gaseous Mo(NtBu)2(NH2), name: amidobis(tert-butylimido)molybdenum by G0W0@ωB97X-D3(BJ)//ωB97X-D3(BJ) (remark: not checked against measurements) → binding energy of occupied level 13 (counted from the highest, with levels of like energy grouped) 13.7 eV, binding energy of occupied level 14 (counted from the highest, with levels of like energy grouped) 13.8 eV, binding energy of occupied level 15 (counted from the highest, with levels of like energy grouped) 15.0 eV, binding energy of occupied level 16 (counted from the highest, with levels of like energy grouped) 15.3 eV, binding energy of occupied level 17 (counted from the highest, with levels of like energy grouped) 16.2 eV, binding energy of occupied level 18 (counted from the highest, with levels of like energy grouped) 17.5 eV
gaseous Rh(Me-amd)(CO), name: carbonyl(N,N'-dimethylacetamidinato)rhodium by G0W0@ωB97X-D3(BJ)//ωB97X-D3(BJ) (remark: not checked against measurements) → binding energy of occupied level 13 (counted from the highest, with levels of like energy grouped) 15.1 eV, binding energy of occupied level 14 (counted from the highest, with levels of like energy grouped) 15.8 eV, binding energy of occupied level 15 (counted from the highest, with levels of like energy grouped) 16.4 eV, binding energy of occupied level 16 (counted from the highest, with levels of like energy grouped) 17.4 eV, binding energy of occupied level 17 (counted from the highest, with levels of like energy grouped) 18.2 eV, binding energy of occupied level 18 (counted from the highest, with levels of like energy grouped) 21.3 eV
gaseous Ni(OMe), name: methoxonickel by G0W0@ωB97X-D3(BJ)//ωB97X-D3(BJ) (remark: not checked against measurements) → binding energy of occupied level 13 (counted from the highest, with levels of like energy grouped) 14.0 eV, binding energy of occupied level 14 (counted from the highest, with levels of like energy grouped) 14.5 eV, binding energy of occupied level 15 (counted from the highest, with levels of like energy grouped) 14.6 eV, binding energy of occupied level 16 (counted from the highest, with levels of like energy grouped) 14.7 eV, binding energy of occupied level 17 (counted from the highest, with levels of like energy grouped) 14.8 eV, binding energy of occupied level 18 (counted from the highest, with levels of like energy grouped) 21.1 eV
gaseous Zr(OEt), name: ethoxozirconium by G0W0@ωB97X-D3(BJ)//ωB97X-D3(BJ) (remark: not checked against measurements) → binding energy of occupied level 13 (counted from the highest, with levels of like energy grouped) 37.8 eV
gaseous TeF3, name: tellurium trifluoride by G0W0@ωB97X-D3(BJ)//ωB97X-D3(BJ) (remark: not checked against measurements) → binding energy of occupied level 13 (counted from the highest, with levels of like energy grouped) 22.6 eV, binding energy of occupied level 14 (counted from the highest, with levels of like energy grouped) 35.9 eV, binding energy of occupied level 15 (counted from the highest, with levels of like energy grouped) 37.5 eV
gaseous Ga(OiPr)2, name: diisopropoxogallium by G0W0@ωB97X-D3(BJ)//ωB97X-D3(BJ) (remark: not checked against measurements) → binding energy of occupied level 13 (counted from the highest, with levels of like energy grouped) 15.2 eV, binding energy of occupied level 14 (counted from the highest, with levels of like energy grouped) 15.8 eV, binding energy of occupied level 15 (counted from the highest, with levels of like energy grouped) 16.1 eV, binding energy of occupied level 16 (counted from the highest, with levels of like energy grouped) 19.1 eV, binding energy of occupied level 17 (counted from the highest, with levels of like energy grouped) 19.5 eV, binding energy of occupied level 18 (counted from the highest, with levels of like energy grouped) 22.5 eV
gaseous MoCl4(NCMe)2, name: bis(acetonitrile)tetrachloromolybdenum by G0W0@ωB97X-D3(BJ)//ωB97X-D3(BJ) (remark: not checked against measurements) → binding energy of occupied level 13 (counted from the highest, with levels of like energy grouped) 14.1 eV, binding energy of occupied level 14 (counted from the highest, with levels of like energy grouped) 15.7 eV, binding energy of occupied level 15 (counted from the highest, with levels of like energy grouped) 16.9 eV, binding energy of occupied level 16 (counted from the highest, with levels of like energy grouped) 17.0 eV, binding energy of occupied level 17 (counted from the highest, with levels of like energy grouped) 18.4 eV, binding energy of occupied level 18 (counted from the highest, with levels of like energy grouped) 18.6 eV
gaseous O2CH, name: the neutral radical of the formato ligand by G0W0@ωB97X-D3(BJ)//ωB97X-D3(BJ) (remark: not checked against measurements) → binding energy of occupied level 13 (counted from the highest, with levels of like energy grouped) 33.2 eV, binding energy of occupied level 14 (counted from the highest, with levels of like energy grouped) 34.4 eV, binding energy of occupied level 15 (counted from the highest, with levels of like energy grouped) 35.4 eV